Computed values

[r2SCAN meta-GGA] Mg1 O3 Zn2 (R3m, No. 160): ρ_calc = 4.76 g/cm^3, E_hull (compound itself excluded from the hull) = 40 meV atom⁻¹, cohesive energy of the solid = 4.24 eV/atom
[dynamics in feram] rhombohedral perovskite cesium germanium bromide, kelvin: 350: TC (feram) = 412 K, P(350 K) from feram = 25.0 μC cm⁻²
[r2SCAN meta-GGA] Mg3 O4 Zn1 (I4/mmm, No. 139): minimum directional electron effective mass = 0.33 m0, electron effective mass in the heaviest direction = 0.36 m0, electron density-of-states effective mass = 0.34 m0, vertical energy gap from the conduction band edge to the next band up = 4.75 eV, minimum energy separation to the next conduction band for states near the CBM = 4.62 eV, minimum eigenvalue of the hole effective-mass tensor = 0.57 m0
[GW (G₀W₀@r2SCAN)] zincite (zinc oxide), start: r²SCAN: calculated band gap = 2.92 eV; vs observed: band gap = 3.3 eV (hexagonal)
[r2SCAN+rVV10] cubic indium arsenide (F-43m, No. 216): total magnetic moment per atom = 0.00 μB/atom
[r2SCAN meta-GGA] beta-Sn (I41/amd), mu star: 0.09: superconducting temperature by Allen and Dynes's formula in r2SCAN = 5.2 K, logarithmic mean energy of the phonons that couple, in r2SCAN = 8.7 meV; vs observed: superconducting temperature = 3.72 K (bulk)
[r2SCAN, between its own band edges] AlN (F-43m), O on N's site: defect donor level below the conduction band minimum (r2SCAN only) = 0.08 eV, defect acceptor level EA − EV (r2SCAN only) = 3.93 eV, depth of the deepest defect level from the nearest band edge (r2SCAN only) = 0.08 eV
[r2SCAN meta-GGA] LiMnPO4 (lithium manganese phosphate) (Pna2_1, No. 33): heat of formation = -2.40 eV/atom
[GGA-PBEsol] K1 Mo1 O3 (Pm-3m, No. 221): interionic electron-transfer cost normalised to the hopping-induced spread of the orbitals = 0.52
[PBEsol, with no atom moved] alpha-lithium iron phosphate, element: Li: mean voltage for removing all the Li, by plain PBEsol = 2.68 V
[r2SCAN meta-GGA] zinc-blende ZnS (F-43m): heat of formation = -0.98 eV/atom; vs observed: formation enthalpy = -205.98 kJ/mol, or -1.0674 eV/atom (sphalerite, 298.15 K)
[r2SCAN+rVV10] POF3 (phosphoryl fluoride) (P-3m1, No. 164): calculated direct gap Eg^dir = 6.91 eV